DFT results

Formula  System  Functional  Remark  Result
β-Si3N4  iridium substitutional on silicon, +1 charge state, excluding phonon scattering by free carriers, isotropic average  PBEsol (partly with r²SCAN force constants) + T-matrix and Boltzmann transport  the same calculation in r2SCAN missed its lab check on dopants that give free carriers; the defect's scattering is probably a little low; this method makes the pure crystal's conductivity far too high  lattice thermal conductivity at 300 K for a defect concentration of 1 × 10¹⁷ cm⁻³ 162 W/m-K; phonon thermal conductivity at 300 K and a defect density of 1 × 10¹⁸ cm⁻³ 151 W/m-K; 300 K lattice thermal conductivity at a defect density of 1E19 cm-3 110 W/m-K; lattice contribution to the thermal conductivity at 300 K with 1 × 10²⁰ defects per cm³ 45.2 W/m-K
O-site F in amorphous In-Zn mixed oxide ([In]:[Zn] = 1:1)  -  HSE06  a learned potential made the glass; not checked against measurements; the sites that gave a value needn't be typical; some of the neutral vacancies are shallow in r2SCAN, and may ionise in a larger cell  standard deviation over sites of the Fermi level, counted upwards from the conduction band minimum, at which the ion takes two electrons and parts into a neutral O vacancy and a distant ion (charge +1) 0.24 eV